First-principles data

Ni3Si [Pm-3m], P migration by the interstitial mechanism, on the way P takes a site of Ni and pushes that atom out by RPBE on rescaled r2SCAN geometries (remark: not checked against measurements; the small cell strains the interstitial, raising its energy; the small cell strains the saddle, raising its energy; one hop wasn't confirmed by a DFT saddle, so a barrier may be higher) → migration barrier for 3D diffusion without ZPE correction 0.50 eV, migration energy Em for three-dimensional diffusion including r2SCAN ZPE 0.47 eV
Nb2N [P-31m, No. 162], carbon diffusing interstitially, in its equilibrium configuration C kicks out a host N atom and occupies its site by r²SCAN (remark: not checked against measurements; the lowest interstitial has a host atom off its site, which may take a high barrier to reach; in the undisturbed crystal it would dissolve less, bind to vacancies more strongly and perhaps move faster; reaching this path from the most stable site may cost more) → migration barrier for 3D diffusion without ZPE correction 3.46 eV, zero-point-corrected energy barrier to three-dimensional migration 3.41 eV
NiSi2 [Fm-3m, No. 225], helium diffusing interstitially, via a kick-out step in which He replaces a lattice Si atom by PBEsol on rescaled r2SCAN geometries (remark: not checked against measurements; a lower path may have been missed) → migration barrier for 3D diffusion without ZPE correction 3.23 eV, migration energy Em for three-dimensional diffusion including r2SCAN ZPE 3.19 eV
CoSi2 [Fm-3m, No. 225], fluorine diffusing interstitially by r²SCAN (remark: not checked against measurements; reaching this path from the most stable site may cost more) → migration barrier for 3D diffusion without ZPE correction 1.63 eV, zero-point-corrected energy barrier to three-dimensional migration 1.63 eV
Al3Nb [I4/mmm, No. 139], sulfur diffusing interstitially by r²SCAN (remark: not checked against measurements; reaching this path from the most stable site may cost more) → migration barrier for 3D diffusion without ZPE correction 1.20 eV, zero-point-corrected energy barrier to three-dimensional migration 1.16 eV
AlTiN2 [I41/amd, No. 141], boron diffusing interstitially, via a kick-out step in which B replaces a lattice N atom by r²SCAN (remark: not checked against measurements) → migration barrier for 3D diffusion without ZPE correction 0.94 eV, zero-point-corrected energy barrier to three-dimensional migration 0.87 eV